crystal; system; functional; remark; result
bare (0001) face of ruthenium; reaction Si(nPr)(OMe)3 → Si(nPr)(OMe)2* + OMe* (Si(nPr)(OMe)3 = trimethoxy(propyl)silane), in-plane cell area 1.01 nm², pressure of the gas 10 Pa; transition-state theory on optB88-vdW//r2SCAN+rVV10; "r2SCAN+rVV10 missed its lab check on sticking probabilities; the product can fall back, so it assumes a further step that takes 1 s"; "log10 of the net rate per site in s⁻¹ at 150 °C, for this reaction in the absence of competing ones 3.9; log10 of the net rate per site in s⁻¹ at 250 °C, for this reaction in the absence of competing ones 1.9; log10 of the net rate per site in s⁻¹ at 350 °C, for this reaction in the absence of competing ones -1.1; log10 of the net rate per site in s⁻¹ at 450 °C, for this reaction in the absence of competing ones -3.2"
non-crystalline SiO2 with 4.1 surface OH groups per square nanometer; "reaction Ru(tmm)(CO)3 → Ru(tmm)(CO)2* + CO (Ru(tmm)(CO)3 = tricarbonyl(trimethylenemethane)ruthenium) at a full inhibitor layer of butanoic acid (bound by nPrCOOH + OH* → C4H7O2* + H2O; 3.4 per nm²), less one molecule per cell,, in-plane cell area 1.45 nm², pressure of the gas 10 Pa"; transition-state theory on rev-vdW-DF2//r2SCAN+rVV10; "not checked against measurements; an unconfirmed saddle; one patch of a glass that a learned potential made; the slab has a lower form; with estimated vibrations"; "log10 of the net rate per site in s⁻¹ at 150 °C, for this reaction in the absence of competing ones -15.7; log10 of the net rate per site in s⁻¹ at 250 °C, for this reaction in the absence of competing ones -13.0; log10 of the net rate per site in s⁻¹ at 350 °C, for this reaction in the absence of competing ones -11.2"
bare W(110); "reaction [C6H13S]* + HfCp(NMe2)3 → NMe2* + [C6H13S]Hf(C5H5)(NMe2)2 (HfCp(NMe2)3 = (cyclopentadienyl)tris(dimethylamido)hafnium) at a full inhibitor layer of hexanethiol (bound by HexSH → C6H13S* + ½ H2; 6.1 per nm²), less one molecule per cell,, 1.48 nm² cell, gas at 10 Pa"; transition-state theory on r2SCAN+rVV10; "not checked against measurements; from a constrained structure, not a true saddle; the final products' energy is unknown; the reference layer relaxed to a lower form; with estimated vibrations"; "log10 of the net rate per site in s⁻¹ at 150 °C, for this reaction in the absence of competing ones -82.0; log10 of the net rate per site in s⁻¹ at 250 °C, for this reaction in the absence of competing ones -67.7; log10 of the net rate per site in s⁻¹ at 350 °C, for this reaction in the absence of competing ones -57.9"
non-crystalline HfO2 with 6.7 surface OH groups per square nanometer; "reaction [C5HF6O2]* + HfCp(NMe2)3 → NMe2* + [C5HF6O2]Hf(C5H5)(NMe2)2* (HfCp(NMe2)3 = (cyclopentadienyl)tris(dimethylamido)hafnium) at a full inhibitor layer of hexafluoroacetylacetone (enol) (bound by Hhfac + OH* → C5HO2F6* + H2O; 2.5 per nm²), in-plane cell area 1.19 nm², pressure of the gas 10 Pa"; transition-state theory on HSE06-D3(BJ)//r2SCAN+rVV10; "not checked against measurements; from a constrained structure, not a true saddle; one patch of a glass that a learned potential made; the final products' energy is unknown; with estimated vibrations"; "log10 of the net rate per site in s⁻¹ at 150 °C, for this reaction in the absence of competing ones -56.1; log10 of the net rate per site in s⁻¹ at 250 °C, for this reaction in the absence of competing ones -46.8; log10 of the net rate per site in s⁻¹ at 350 °C, for this reaction in the absence of competing ones -40.4"